Computed values

silicon (100) surface, 2×1 dimer reconstruction, with one hydrogen atom on each dimer atom, reaction Si-H* + Ru(C6H6)(chd) → Si-Ru(chd)(C6H6·H)* (Ru(C6H6)(chd) = (benzene)(1,3-cyclohexadiene)ruthenium), 1.18 nm² supercell, gas pressure 10 Pa; transition-state theory on r2SCAN+rVV10 (remark: this method missed its lab check on sticking probabilities; a higher saddle may lie on the way; a lower path may exist; an unconfirmed saddle); Arrhenius activation energy of the reaction from the adsorbed state (250 °C) 0.87 eV; log10 of the prefactor of the reaction from the adsorbed state in s⁻¹ (250 °C) 12.7; log10 of the rate constant of the reaction from the adsorbed state in s⁻¹ (250 °C) 4.4; log10 of the reverse rate constant in s⁻¹ (250 °C) 6.7; log10 of the forward rate per site in s⁻¹, ignoring the reverse reaction (250 °C) -4.2
bond scission of adsorbed CH3NH2 that gives CH2NH2* and H* on molybdenum (111); RPBE//rev-vdW-DF2 (remark: not checked against measurements); reaction energy (each species adsorbed separately) 0.02 eV
gas-phase metathesis TiCl4 + Al(N(CH3)2)3 → Ti(N(CH3)2)Cl3 + Al(N(CH3)2)2Cl; ωB97X-D3(BJ); reaction entropy at 298 K and 1 bar 36.9 J/(mol K); zero-point contribution to the reaction enthalpy 0.5 kJ/mol
beta-N4Si3, Sb incorporated on the N sublattice (Sb(N)), N site with Si coordination number 3 and average bond distance 1.74 Å, supercell moment 0 μB for charge 0, 1 μB for charge -1; DFT-HSE06 (remark: it has rearranged away from the named sites; one charge is never the lowest (negative U); the carrier changes its orbital on the way; from an extrapolated curve; such barriers missed their lab check, and real ones can be far lower); classical capture barrier from the configuration-coordinate curves (electron capture at charge 0) 0.06 eV
4H-SiC (P63mc), B on C's site next to O on C's site, 4H polytype, charge -1, C1 symmetry, atom: the defect's O, with 2 Si as neighbours; DFT-r2SCAN; on-site force constant (stiffest axis, with all other atoms held) 41.3 eV/Å²; on-site force constant (middle axis, with all other atoms held) 9.70 eV/Å²; on-site force constant (softest axis, with all other atoms held) 6.21 eV/Å²
(101) face of alpha-cristobalite SiO2 carrying 4.9 hydroxyls per square nanometre as single silanols, C atom (in a molecule with no bond to the surface; bonded to 2 H, N and C) of intact adsorbed BuNH2, 0.61 nm⁻² coverage; PBEsol ΔSCF on r2SCAN+rVV10 geometries (remark: not checked against measurements); core-level C 1s binding-energy shift (relative to C bonded to 2 H, N and C in gaseous BuNH2) 0.00 eV
monolayer GeSe (SnS type), at +4% biaxial strain, uniform polarization reversal at fixed lattice, s is the path length over all atoms; r2SCAN+rVV10 (remark: not checked against measurements); energy relative to the start at s = 0.21 Å 74.8 meV per 4-atom cell; energy relative to the start at s = 0.5 Å 341.9 meV per 4-atom cell; energy relative to the start at s = 0.74 Å 471.8 meV per 4-atom cell; energy relative to the start at s = 1.09 Å 303.4 meV per 4-atom cell; energy relative to the start at s = 1.4 Å 208.0 meV per 4-atom cell
dissociative attachment process e + BOF2 → F + BOF⁻ in the gas phase; PBE0-D3(BJ)//ωB97X-D3(BJ) (remark: not checked against measurements); thermochemical threshold energy at 0 K 3.19 eV
amorphous Al2O3 surface bearing 7.2 OH groups per nm², reaction [C2H5O]* + Mo(NtBu)2(NMe2)2 → NMe2* + [C2H5O]Mo(NtBu)2(NMe2) (Mo(NtBu)2(NMe2)2 = bis(tert-butylimido)bis(dimethylamido)molybdenum) at a full inhibitor layer of ethanol (bound by EtOH + OH* → C2H5O* + H2O; 5.4 per nm²), less one molecule per cell,, 1.11 nm² surface unit cell; rev-vdW-DF2//r2SCAN+rVV10 (remark: not checked against measurements; one patch of a glass that a learned potential made; the slab has a lower form); reaction energy (from the separated reactants to the separated products) 0.37 eV
Pd5ZnSe (P4/mmm), r2SCAN structure; r2SCAN + SOC; mean Fermi velocity 4.98 ×10⁵ m/s
unsupported 4-cation-layer (010) slab cleaved from ferroelectric o-ZrO2 (Pca21), polar c axis, optimized in-plane lattice constants, as-cut surface areas used, unpassivated; r2SCAN+rVV10 (remark: not checked against measurements); polar displacement in the film's middle as a share of the bulk's (along the bulk's direction) 112 %; polar displacement of the cations relative to the anions in the film's middle (in-plane magnitude) 0.324 Å; polar displacement of the cations relative to the anions in the film's middle (out-of-plane magnitude) 0.000 Å
gaseous SiCl4(PMe3); PBE0-D3(BJ); Si-Cl distance (centre to ligand) 2.108 Å; Si-P distance (centre to ligand) 2.394 Å; intrinsic atomic orbital charge on the central Si 0.98 e; Bader charge on the central Si 2.86 e
interstitially incorporated Na in amorphous La2O3, Fermi level in the centre of the gap; HSE06 on r2SCAN geometries (remark: not checked against measurements; a learned potential made the glass); most stable charge state 1 e
intermediate minimum on the potential energy surface for the gas-phase ligand exchange RhCl(PF3)2 + AlI3 → RhI(PF3)2 + AlClI2, S = 0, new bonds formed and old bonds not yet broken; ωB97M-V//ωB97X-D3(BJ) (remark: not checked against measurements); enthalpy at 298 K relative to the separated reactants -203.9 kJ/mol
the reaction BHN(CH3)2* → BN(CH3)2* + H* on W(110); harmonic transition-state theory on r2SCAN+rVV10//rev-vdW-DF2 (remark: the same calculation in rev-vdW-DF2 missed its lab check on barriers); log10 of the forward rate constant in s⁻¹ (200 °C) 10.3; log10 of the forward rate constant in s⁻¹ (300 °C) 10.8; log10 of the forward rate constant in s⁻¹ (400 °C) 11.2; log10 of the backward rate constant in s⁻¹ (300 °C, per site at unit coverages) 8.7
amorphous In-Ga-O with In:Ga = 1:1, O atom (bonded to 1 In and 2 Ga; 3.45 Å from the defect) at an O vacancy (charge +2; the missing O was bonded to 1 In and 2 Ga; nearest metals Ga at 1.8 Å, In at 2.3 Å, Ga at 2.7 Å, Ga at 2.8 Å and In at 3.2 Å); DFT-r2SCAN (remark: such values missed their lab check; a learned potential made the glass; includes a lasting rearrangement of the glass); quadrupole coupling C_Q of ¹⁷O 5.31 MHz; field-gradient asymmetry η 0.37
SiI3N(C(CH3)(NCH3))(CH3)_ad → SiI2N(C(CH3)(NCH3))(CH3)_ad + I_ad at the silicon-terminated (011) surface of MnP-structured RhSi (b < a < c); harmonic transition-state theory on r2SCAN+rVV10//rev-vdW-DF2 (remark: the same calculation in rev-vdW-DF2 missed its lab check on barriers); log10 of the backward rate constant in s⁻¹ (300 °C, per site at unit coverages) -7.1; log10 of the reaction probability per collision from the gas (300 °C) 0.0
atomic fluorine adsorbed on Si-terminated Mo3Si(110); detailed balance with unit sticking on rev-vdW-DF2 (remark: this method missed its lab check on binding energies); log10 of the desorption rate constant in s⁻¹ (200 °C) -39.3; log10 of the desorption rate constant in s⁻¹ (300 °C) -29.9; log10 of the desorption rate constant in s⁻¹ (400 °C) -23.3
splitting of chemisorbed AlH(CH3)2I into adsorbed AlH(CH3)2 and an iodine adatom on Al-terminated θ-CuAl2(001); rev-vdW-DF2 (remark: this method missed its lab check; the top lies below the separated reactants or products); activation barrier from the adsorbed reactant -0.01 eV
low-density amorphous InGaZnO4 (4.75 g/cm³), Zn atom (bonded to 4 O; 3.93 Å from the defect) at interstitial H (charge -1; as H on metal; nearest metals Ga at 1.6 Å, In at 2.6 Å, Zn at 2.7 Å, In at 3.4 Å and Ga at 3.6 Å); LAK on r2SCAN geometries (remark: such values missed their lab check; a learned potential made the glass; usually not the lowest form at this charge; the sign means little, as η is near 1); quadrupole coupling C_Q of ⁶⁷Zn -25.7 MHz
GeSi3 (P-4m2, no. 115), Ba incorporated on the Ge sublattice (Ba(Ge)), chemically ordered alloy; DD-RSH-CAM (remark: a further charge may be stable; this method missed its lab check); highest stable charge 0.00 e
SiO2 on (11-20)-oriented SiC (4H polytype), C atom (bonded to 1 F at 1.42 Å and 3 Si at 1.85 to 1.89 Å; bonded to the added F; 0.8 Å into the 4H-SiC from the interface) at a C dangling bond (backed by three Si) with added F (charge 0; 0.2 Å into the 4H-SiC from the interface) in a stack; HSE06 ΔSCF (remark: atoms' shifts narrowly missed their lab check; one small model of the interface); core-level C 1s binding-energy shift (relative to the mean line inside the 4H-SiC without the defect) 1.84 eV
amorphous WO3 with 4.1 × 10¹⁴ OH/cm² (model of W native oxide), reaction O-H* + Ru(EtCp)2 → O-Ru(EtCp)* + EtCpH (Ru(EtCp)2 = bis(ethylcyclopentadienyl)ruthenium) at a full inhibitor layer of butylphosphonic acid (bound by BuPO3H2 + OH* → PC4H10O3* + H2O; 1.4 per nm²), less one molecule per cell,, 1.46 nm² surface unit cell; r2SCAN+rVV10 (remark: not checked against measurements; one patch of a glass that a learned potential made; the separated products may be too high); reaction energy (from the separated reactants to the separated products) 0.55 eV
RuF(CO)4 + F⁻ channel of DEA to gaseous RuF2(CO)4; B2GP-PLYP-D3(BJ)//ωB97X-D3(BJ) (remark: not checked against measurements); thermochemical threshold energy at 0 K 0.44 eV
Ga2O3 in the amorphous phase, Ga atom (neighbours O at 1.82, 1.84, 1.92 and 2.04 Å; nearest metal Ga at 2.83 Å; 1.94 Å from the defect) at an O vacancy (charge +1; the missing O was bonded to 2 Ga; nearest metals Ga at 1.8 Å, Ga at 1.9 Å, Ga at 2.6 Å, Ga at 3.6 Å and Ga at 3.6 Å); HSE06 on r2SCAN geometries (remark: a learned potential made the glass; the structure isn't a minimum in HSE06; this form is never the stable one in HSE06); net s spin on the atom (in its PAW sphere) 0.014 electrons; net p spin on the atom (in its PAW sphere) 0.034 electrons; net d spin on the atom (in its PAW sphere) 0.011 electrons
amorphous HfO2 bearing 6.7 OH groups per square nanometer, O atom (in CH2O; bonded to C, and to 2 Hf of the surface) of reacted HCHO (turned into CH3O2 (with OH from the slab, on Hf)), 0.84 nm⁻² coverage; r2SCAN on r2SCAN+rVV10 geometries (remark: one small patch, and a learned potential made the glass; other products may be lower); Bader charge of O (ground state) -1.26 e; Bader charge of O (with the core hole, counting its charge) -0.74 e; adsorbate's gain of Bader electrons with the core hole (which overstates the charge transfer) 0.37
Fe(PF3)(g) + e⁻ → Fe(g) + PF3⁻(g); B2GP-PLYP-D3(BJ)//ωB97X-D3(BJ) (remark: not checked against measurements; a ground state's spin is unsure); thermochemical threshold energy at 0 K 0.43 eV
dissociation of adsorbed SiH2 into SiH* and H* on Si-terminated t-MoSi2(112) (tetragonal); optB88-vdW//rev-vdW-DF2 (remark: not checked against measurements; the surface itself rearranges); reaction energy (each species adsorbed separately) -0.13 eV
Al on Hf's site in a stack of amorphous HfO2 between TaN(001) electrodes with 4.8 more O per nm², 2.7 Å from the electrode's outer plane at interface 1, at a site bonded to 1 N + 6 O, 8.0×10¹³ per cm²; DFT-HSE06 (remark: one site in one model; includes a wider rearrangement of the stack; a hybrid's energy for a metal is a doubtful reference; not checked against measurements); formation energy at the electrode's Fermi level (against fcc Al and hcp Hf) 1.91 eV
polar Pca2₁ phase of Hf0.5Zr0.5O2 with 3.12 cat.% Ca and compensating vacancies on 1.56% of O sites, (001)-oriented film at -2% epitaxial strain, biaxial, one Zr16Hf15CaO63 special quasirandom structure, uniform switching through the t-phase; DFT (LDA) (remark: not checked against measurements); switching barrier 42.1 meV per formula unit; energy of the reversed state relative to the start, with the dopants left in place 20.0 meV per formula unit; spontaneous polarization (half the charge switched along c) 55.6 μC/cm²
a 5-layer stack of BN in Ab Ba Ac Ca Ac stacking, sites lettered from the bottom, anions in capitals; HSE06-D3(BJ) on r2SCAN+rVV10 geometries (remark: not checked against measurements); electrostatic potential step (vacuum above minus below) 118.7 mV; out-of-plane 2D polarization (positive upward) 1.051 pC/m
C at the (11-23)[1-100] symmetric tilt grain boundary in hcp Ru, interstitial, 1.21 solute atoms per nm²; LAK + Landauer transport (remark: the same calculation in r2SCAN missed its lab check on pure metals' clean boundaries; may not be converged); specific resistance added to the clean boundary's -0.035 fΩ m²; specific resistance 0.621 fΩ m²; mean electron reflection probability 52.1 %; Landauer conductance per area 0.8381 ×10¹⁵ S/m²